compound  space group  system  functional  result
Mo3B2  P4/mbm  -  DFT (PBEsol)  logarithmic mean energy of the phonons that couple 26.6 meV; London penetration depth without defects 44 nm; coherence length without defects 91 nm; spread of the superconducting gap over the Fermi surface 26 %; product of λ and the phonons' mean square energy 683 meV²
Y2Ni  Pnma  spin-orbit: if heavy  r2SCAN meta-GGA  logarithmic mean energy of the phonons that couple 10.7 meV; London penetration depth without defects in r2SCAN, with any correction for spin-orbit coupling 95 nm; coherence length without defects in r2SCAN, with any correction for spin-orbit coupling 106 nm; spread of the superconducting gap over the Fermi surface in r2SCAN, with any correction for spin-orbit coupling 25 %; product of λ and the phonons' mean square energy in r2SCAN, with any correction for spin-orbit coupling 103 meV²
Sc4GaS3  R-3m  spin-orbit: if heavy  r2SCAN meta-GGA  logarithmic mean energy of the phonons that couple 16.0 meV; London penetration depth without defects in r2SCAN, with any correction for spin-orbit coupling 65 nm; coherence length without defects in r2SCAN, with any correction for spin-orbit coupling 247 nm; spread of the superconducting gap over the Fermi surface in r2SCAN, with any correction for spin-orbit coupling 66 %; product of λ and the phonons' mean square energy in r2SCAN, with any correction for spin-orbit coupling 241 meV²
Zr3Co3Ga  Cmcm  -  DFT (PBEsol)  logarithmic mean energy of the phonons that couple 16.0 meV; London penetration depth without defects 71 nm; coherence length without defects 283 nm; spread of the superconducting gap over the Fermi surface 36 %; product of λ and the phonons' mean square energy 165 meV²
Ag4Ga  P21/m  spin-orbit: if heavy  r2SCAN meta-GGA  logarithmic mean energy of the phonons that couple 9.2 meV; London penetration depth without defects in r2SCAN, with any correction for spin-orbit coupling 34 nm; coherence length without defects in r2SCAN, with any correction for spin-orbit coupling 8786 nm; product of λ and the phonons' mean square energy in r2SCAN, with any correction for spin-orbit coupling 50 meV²
Ta2Se  P4/nmm  -  DFT (PBEsol)  logarithmic mean energy of the phonons that couple 11.2 meV; London penetration depth without defects 93 nm; coherence length without defects 32 nm; spread of the superconducting gap over the Fermi surface 54 %; product of λ and the phonons' mean square energy 169 meV²
LaRhPdGe2  P4/nmm  -  DFT (PBEsol)  logarithmic mean energy of the phonons that couple 9.2 meV; London penetration depth without defects 59 nm; coherence length without defects 110 nm; spread of the superconducting gap over the Fermi surface 26 %; product of λ and the phonons' mean square energy 124 meV²
Hf2Ir6B  Fm-3m  -  DFT (PBEsol)  logarithmic mean energy of the phonons that couple 17.2 meV; product of λ and the phonons' mean square energy 97 meV²
LaRh3P  P4mm  spin-orbit: if heavy  r2SCAN meta-GGA  logarithmic mean energy of the phonons that couple 13.6 meV; London penetration depth without defects in r2SCAN, with any correction for spin-orbit coupling 63 nm; coherence length without defects in r2SCAN, with any correction for spin-orbit coupling 1023 nm; product of λ and the phonons' mean square energy in r2SCAN, with any correction for spin-orbit coupling 148 meV²
CrSi2-type NbGe2  -  -  DFT (PBEsol)  logarithmic mean energy of the phonons that couple 20.4 meV; London penetration depth without defects 74 nm; coherence length without defects 82 nm; spread of the superconducting gap over the Fermi surface 23 %; product of λ and the phonons' mean square energy 293 meV²
TiVSnC  P63mc  -  DFT (PBEsol)  logarithmic mean energy of the phonons that couple 28.2 meV; London penetration depth without defects 55 nm; coherence length without defects 503 nm; spread of the superconducting gap over the Fermi surface 76 %; product of λ and the phonons' mean square energy 612 meV²
AsTe2Se6  C2/m  -  DFT (PBEsol)  logarithmic mean energy of the phonons that couple 8.1 meV; London penetration depth without defects 85 nm; coherence length without defects 350 nm; spread of the superconducting gap over the Fermi surface 71 %; product of λ and the phonons' mean square energy 80 meV²